NbW2MoSe8 [Pmm2, orthorhombic], uniaxially strained by -1% along [001]; GGA-PBE (remark: doubtful: the average over energy may be far from the value at the Fermi level itself, and can even change the other way); density of states within about 0.4 eV of the Fermi level: 0.270 states/eV per atom
WSe3 [P6/mmm, hexagonal]; GGA-PBE; density of states within about 0.4 eV of the Fermi level: 0.743 states/eV per atom; energy relative to the P4/ncc structure: 241.9 meV/atom
VMoGe4 [Pmc21, orthorhombic]; LDA+SOC; density of states within about 0.4 eV of the Fermi level: 0.456 states/eV per atom
WVSe4 [P21/c, monoclinic], in the ferromagnetic phase; GGA-PBE; density of states within about 0.4 eV of the Fermi level: 0.606 states/eV per atom; spin polarisation near the Fermi level: 8.44 %; largest spin moment on one atom: 2.041 μB
CdMnSSe [R3m, rhombohedral]; GGA-PBEsol; density of states within about 0.4 eV of the Fermi level: 0.180 states/eV per atom; largest spin moment on one atom: 4.133 μB
SnSi2CGe2 [P3m1], at 10 GPa; RPBE; density of states within about 0.4 eV of the Fermi level: 0.142 states/eV per atom
LaBi2 [Cmce, orthorhombic]; LAK; density of states within about 0.4 eV of the Fermi level: 0.364 states/eV per atom
Ti4Ir7Ge6 [Im-3m, cubic], with the lattice vectors of Ti4Co7Ge6; GGA-PBE; density of states within about 0.4 eV of the Fermi level: 0.437 states/eV per atom
FeGeSi [Ima2, orthorhombic], spin-unpolarized; GGA-PBEsol (remark: doubtful); density of states within about 0.4 eV of the Fermi level: 0.808 states/eV per atom
NaLiZr4O8 [F-43m]; GGA-PBE; density of states within about 0.4 eV of the Fermi level: 0.263 states/eV per atom
Na2NiCl4 [I41/amd, tetragonal], in the ferromagnetic phase; r²SCAN (remark: doubtful); density of states within about 0.4 eV of the Fermi level: 0.398 states/eV per atom; spin polarisation near the Fermi level: -100 %
WGeSi [Amm2, orthorhombic], uniaxially strained by +2% along [010]; GGA-PBE (remark: doubtful); density of states within about 0.4 eV of the Fermi level: 0.201 states/eV per atom
WMo2N3 [P-3m1, trigonal], -0.8% biaxial strain parallel to (0001); vdW-DF-cx; density of states within about 0.4 eV of the Fermi level: 0.460 states/eV per atom
CdSnZnO3 [P4mm, tetragonal], with the lattice vectors of MgSnZnO3; rev-vdW-DF2 (remark: doubtful); density of states within about 0.4 eV of the Fermi level: 0.155 states/eV per atom
Zr4Co7Ge6 [Im-3m, cubic], +1% axial strain along [110] at fixed cross-section; GGA-PBE; density of states within about 0.4 eV of the Fermi level: 0.556 states/eV per atom; energy relative to the unstrained cell: 1.289 meV/atom; uniaxial stress, positive in tension: 2.980 GPa
HfMoSe4 [P-3m1, trigonal], -0.75% biaxial strain parallel to (0001); rev-vdW-DF2; density of states within about 0.4 eV of the Fermi level: 0.194 states/eV per atom
HfZrTa3NbC6 [Cm, monoclinic]; GGA-PBEsol; density of states within about 0.4 eV of the Fermi level: 0.299 states/eV per atom
MnFe2Pd4Ni5 [Pmm2, orthorhombic], ε_biax = +2% in the (001) plane, all other strains zero; r²SCAN; density of states within about 0.4 eV of the Fermi level: 0.573 states/eV per atom; spin polarisation near the Fermi level: -50.12 %; largest spin moment on one atom: 3.846 μB
CaPb9Co2 [P6/mmm]; GGA-PBE; density of states within about 0.4 eV of the Fermi level: 0.800 states/eV per atom; spin polarisation near the Fermi level: -29.81 %; largest spin moment on one atom: 1.061 μB
NiMn [P4/mmm, tetragonal], uniaxially strained by -1.5% along [001]; GGA-PBE (remark: doubtful); density of states within about 0.4 eV of the Fermi level: 0.917 states/eV per atom
Hf3Nb2Al3 [P63/mcm, hexagonal]; GGA-PBE; density of states within about 0.4 eV of the Fermi level: 0.711 states/eV per atom
ZrW5N6 [C2/m]; optB88-vdW; density of states within about 0.4 eV of the Fermi level: 0.423 states/eV per atom
RuNbN2 [P3m1, trigonal], at 10 GPa; GGA-PBEsol; density of states within about 0.4 eV of the Fermi level: 0.584 states/eV per atom
Ru3Co6Ag5 [P3m1, trigonal]; GGA-PBEsol; density of states within about 0.4 eV of the Fermi level: 0.994 states/eV per atom; spin polarisation near the Fermi level: -24.55 %; largest spin moment on one atom: 1.667 μB
Hf3Nb3Al2C4 [P-3m1, trigonal], uniaxially strained by +1.5% along [0001]; GGA-PBE; density of states within about 0.4 eV of the Fermi level: 0.315 states/eV per atom; energy relative to the unstrained cell: 2.459 meV/atom; uniaxial stress, positive in tension: 3.978 GPa
TaNb2Ru9 [P4/mmm, tetragonal]; r²SCAN; density of states within about 0.4 eV of the Fermi level: 1.070 states/eV per atom
Ta3Nb5N8 [P3m1, trigonal], -1.6% biaxial strain parallel to (0001); GGA-PBE; density of states within about 0.4 eV of the Fermi level: 0.096 states/eV per atom
La3FeAl2O9 [P4/mmm, tetragonal], -2% biaxial strain parallel to (001); GGA-PBEsol; density of states within about 0.4 eV of the Fermi level: 0.161 states/eV per atom; spin polarisation near the Fermi level: -49.58 %; mean in-plane stress, positive in tension: -9.192 GPa
V3S4 [P63/m, hexagonal], +1.6% axial strain along [11-20] at fixed cross-section; WC; density of states within about 0.4 eV of the Fermi level: 0.590 states/eV per atom
Fe6Co5Ni [Pmmm, orthorhombic], applied [010]–[100] shear of +3%; GGA-PBEsol; density of states within about 0.4 eV of the Fermi level: 0.901 states/eV per atom; spin polarisation near the Fermi level: -63.54 %; largest spin moment on one atom: 2.706 μB; energy relative to the unstrained cell: 4.581 meV/atom; shear stress: 4.302 GPa
HfTiRu2O8 [P2/m]; LAK (remark: doubtful: the average over energy may be far from the value at the Fermi level itself, and can even change the other way); density of states within about 0.4 eV of the Fermi level: 0.612 states/eV per atom
WSi3C4 [P3m1, trigonal]; GGA-PBE (remark: doubtful: the average over energy may be far from the value at the Fermi level itself, and can even change the other way); density of states within about 0.4 eV of the Fermi level: 0.197 states/eV per atom